ordered Ga0.5Al0.5As(010) surface (Cm), 10.1 Å thick | PBE (remark: doubtful: it includes the strain energy of another functional's geometry) | surface energy: 0.64 J/m²
ordered SrZr0.5Ti0.5O3(100) surface (I4/m), 11.2 Å thick | PBE (remark: doubtful: it includes the strain energy of another functional's geometry) | surface energy: 0.98 J/m²
molybdenum diarsenide(100) surface (C2/m), 11.9 Å thick | PBE (remark: doubtful: it includes the strain energy of another functional's geometry) | surface energy: 1.07 J/m²
CNNbTa(11-20) surface (R3m), 7.9 Å thick | PBE | surface energy: 2.70 J/m²
WMoSi4 (P4/mmm), (110) surface, 6.8 Å film | optB88-vdW (remark: doubtful: it includes the strain energy of another functional's geometry) | surface energy: 2.30 J/m²
AuZr2 intermetallic (I4/mmm), (001) face, 17.1 Å thick | PBE (remark: doubtful: it includes the strain energy of another functional's geometry) | surface energy: 2.14 J/m²
Rh3Al intermetallic (P63/mmc), (0001) face, 6.5 Å thick | PBEsol | surface energy: 2.15 J/m²
L12 FePd3(111) surface (Pm-3m), 8.8 Å thick | revPBE (remark: doubtful: it includes the strain energy of another functional's geometry) | surface energy: 1.31 J/m²
theta-alumina(100) surface, 5.8 Å thick | r2SCAN | surface energy: 0.76 J/m²; vs expt.: Al2O3 (phase not stated): mean surface energy 0.905 J/m² (face)
ordered Mg0.5Zn0.5Se(11-20) surface (P3m1), 6.1 Å thick | AM05 | surface energy: 0.40 J/m²
ruthenium(111) surface (Fm-3m), 15.2 Å thick | optB88-vdW (remark: doubtful: it includes the strain energy of another functional's geometry) | surface energy: 2.65 J/m²
lithium indium telluride(11-20) surface (P3m1), 9.0 Å thick | LDA (remark: doubtful: it includes the strain energy of another functional's geometry) | surface energy: 0.32 J/m²
ordered Ge0.5Sn0.5O2(010) surface (Cmmm), 13.1 Å thick | rigid-ion Morse (force field) | surface energy: 1.89 J/m²
As2Ga3Sb(11-20) surface (P3m1), 4.1 Å thick | PBE (remark: doubtful: it includes the strain energy of another functional's geometry) | surface energy: 0.36 J/m²
potassium phosphide(0001) surface (P63/mmc), 15.2 Å thick | PBE | surface energy: 0.21 J/m²
CsCl-type MgSc(110) surface, 10.1 Å thick | r2SCAN | surface energy: 1.17 J/m²
CrTiHfN3 (I4mm), (110) surface, 4.3 Å film | LDA (remark: doubtful: it includes the strain energy of another functional's geometry) | surface energy: 1.71 J/m²
RbSO2F (P21/m), (001) surface, 20.4 Å film | r2SCAN+rVV10 (remark: doubtful: it includes the strain energy of another functional's geometry) | surface energy: 0.18 J/m²
beta-cristobalite silica(110) surface (I-42d), 10.6 Å thick | r2SCAN | surface energy: 2.20 J/m²; vs expt.: SiO2 (amorphous): mean surface energy 0.26 J/m² (296 K, total surface energy, anhydrous, heat of solution)
Cu6Zn intermetallic (C2/m), (100) face, 5.1 Å thick | PET-OMat-S (machine-learned potential) | surface energy: 1.64 J/m²
RhCo intermetallic (Pmmn), (100) face, 7.8 Å thick | LDA | surface energy: 3.07 J/m²
ordered Sc0.5Al0.5N(11-20) surface (R-3m), 6.0 Å thick | LDA (remark: doubtful: it includes the strain energy of another functional's geometry) | surface energy: 2.84 J/m²
TaRu3 (Pm-3m), (111) surface, 6.7 Å film | r2SCAN | surface energy: 2.54 J/m²
Sc2Y intermetallic (R-3m), (11-20) face, 5.0 Å thick | PET-OMAD-S (machine-learned potential) | surface energy: 1.12 J/m²